DFT results

Within GGA-PBEsol, ordered InP0.5As0.25Sb0.25 (Pmm2, No. 25) is found to have a unit cell dimension a of 4.300 Å, a unit-cell parameter b of 8.624 Å, a lattice parameter c of 6.089 Å, a density ρ of 5.279 g/cm3, an average nearest-neighbor distance ⟨dNN⟩ of 2.607 Å and a mean separation ⟨d⟩ between indium and its 4 closest neighbors of 2.640 Å.